First-principles data

At the MACE-MPA-0 (machine-learned potential) level, Hf2ZrS6 (Immm, #71) shows a V/N of 20.3 Å3/atom.